compound, case, functional, lowest optical phonon at the zone centre (negative if imaginary) [cm⁻¹]
CsCl-type iron monosilicide, "+2% biaxial strain in the (110) plane, other dimensions held", CHGNet 0.3.0 (machine-learned potential), -123.6